Computed values

Task: estimate the r2SCAN+U result for perovskite thulium orthochromite (remark: 4f levels left out).
Answer: convex hull distance ΔE_hull 0.0 meV per atom, mass density 8.40 g/cc and net non-4f magnetic moment 0.00 μB per formula unit